Simulation summary

r2SCAN with hybrid band edges gives a film of Ba0.7Ti0.3O1.3 on 4H-SiC (remark: a learned potential made the glass) a valence band offset (VBO, barrier for holes) of 1.658 eV. r2SCAN+rVV10 with HSE06 band edges predicts that Pnna GeAsSe(001) on P4/nmm WO3(001) has a band offset VBM(film) − VBM(substrate) of 1.77 eV and a band offset CBM(film) − CBM(substrate) of 2.38 eV. r2SCAN+rVV10 predicts that the Si3Ge(112) (P-4m2) [diamond structure (110)]/CaPdF6(01-12) (R-3) interface has a work of separation per unit area of 3.56 J/m^2, a minimum interfacial distance of 1.61 Å and an interfacial dipole of -1.73 eV. r2SCAN+rVV10 predicts that Pnma Cr3C2(001) on R-3m Sb2Te2Se(0001) (remark: this method failed a lab check: work of separation) has a work of separation per unit area of 1.62 J/m^2. hybrid DFT (HSE06) predicts that the AgInSe2(101) (I-42d)/AgAlTe2(101) (I-42d) heterojunction, lattice match 2 (remark: not checked against measurements) has a band offset VBM(film) − VBM(substrate) of -0.41 eV and a band offset CBM(film) − CBM(substrate) of -1.49 eV. r2SCAN+rVV10 with HSE06 band edges gives the BaAl2O4(0001) (P6322)/AlN(10-10) (P63mc) heterojunction a band offset VBM(film) − VBM(substrate) of -1.08 eV and a band offset CBM(film) − CBM(substrate) of -1.09 eV. HSE06 + spin-orbit coupling predicts that Al0.0625Ga0.9375P/Al0.5Ga0.5P on Al0.5Ga0.5P(001) has a band offset CBM(second layer) − CBM(first layer) of -0.239 eV, a band offset VBM(first layer) − VBM(second layer) of 0.272 eV, a calculated energy gap of the first layer of 2.200 eV and a calculated energy gap of the second layer of 2.233 eV. DFT (r2SCAN) predicts that InMo on amorphous SiO2 (remark: a learned potential made the glass) has an EWF of 4.239 eV, a vacuum work function of the electrode cleaved from the insulator of 4.222 eV and a W_sep (unrelaxed) of 0.077 J/m^2. r2SCAN+rVV10 predicts that the Pb(100)–1L-α-In2Se3 (octahedral In down) interface has a Wad (unrelaxed) of 0.505 J/m^2, an interlayer distance of 2.82 Å, a contact work function of 3.972 eV and a vacuum level shift on adding the 2D layer of -0.123 eV. r2SCAN+rVV10 with HSE06 band edges gives the InSe(0001) (R3m)/Ba2ZnN2(101) (I4/mmm) heterojunction a band offset VBM(film) − VBM(substrate) of -1.00 eV and a band offset CBM(film) − CBM(substrate) of -1.06 eV. HSE06 + spin-orbit coupling predicts that the In0.6875Al0.3125P/In0.625Al0.375As interface, coherently strained to (001)-oriented InP has a band offset CBM(second layer) − CBM(first layer) of -0.369 eV, a band offset VBM(first layer) − VBM(second layer) of -0.317 eV, a calculated energy gap of the first layer of 1.835 eV and a calculated energy gap of the second layer of 1.149 eV. r2SCAN+rVV10 gives NiAl(110) on a Pb-terminated PbTiO3(100) substrate (remark: this method failed its lab check) an interface separation energy of 0.77 J/m^2, an adhesion work (no more than twice the surface energy of the metal) of 0.77 J/m^2 and a contact angle θ of 128 °. DFT (r2SCAN) predicts that amorphous Hf0.9Si0.1O2 on monolayer WS2 (remark: a learned potential made the glass; this method failed its lab check) has a volumetric mass density of the gate dielectric of 8.129 g cm⁻³ and an electronic contribution to the insulator's dielectric constant of 3.819. r2SCAN+rVV10 predicts that Al(111) on a NaF(001) substrate (remark: this method failed a lab check: a work of adhesion's change between two substrates) has an interface separation energy of 0.29 J/m^2, an adhesion work (no more than twice the surface energy of the metal) of 0.29 J/m^2 and a contact angle θ of 136 °. r2SCAN+rVV10 predicts that CuPd(110) on a Si-terminated La2SiO5(010) substrate (remark: this method failed a lab check: a work of adhesion's change between two substrates) has an interface separation energy of 1.00 J/m^2, an adhesion work (no more than twice the surface energy of the metal) of 1.00 J/m^2 and a contact angle θ of 119 °. r2SCAN+rVV10 with HSE06 band edges predicts that P63mc CdSe(10-10) on P21/m V2O5(001) has a band offset VBM(film) − VBM(substrate) of 2.22 eV and a band offset CBM(film) − CBM(substrate) of 0.84 eV.